Calculated properties

According to HSE06 hybrid DFT, hafnium adatom on a free-standing trigonal-prismatic (2H) WSe2 monolayer (remark: the same atoms are lower as another defect; such sites, shapes and spins missed their lab check) has a height of the Hf atom above the sheet's outer atomic plane (charge +1) of 1.80 Å, a Bader charge of the Hf atom (charge +1) of 1.02 e, a net spin moment (charge 0) of 2 μB, a distance from the Hf atom to its nearest neighbour, Se (charge 0) of 2.68 Å, a height of the Hf atom above the sheet's outer atomic plane (charge 0) of 1.89 Å and a Bader charge of the Hf atom (charge 0) of 0.75 e. At the HSE06 hybrid DFT level, hafnium adatom on a free-standing trigonal-prismatic (2H) MoTe2 monolayer (remark: the same atoms are lower as another defect; such sites, shapes and spins missed their lab check) shows a height of the Hf atom above the sheet's outer atomic plane (charge +1) of 1.88 Å, a Bader charge of the Hf atom (charge +1) of 0.94 e, a distance from the Hf atom to its nearest neighbour, Te (charge 0) of 2.79 Å, a height of the Hf atom above the sheet's outer atomic plane (charge 0) of 1.81 Å, a Bader charge of the Hf atom (charge 0) of 0.89 e and a distance from the Hf atom to its nearest neighbour, Te (charge -1) of 2.79 Å.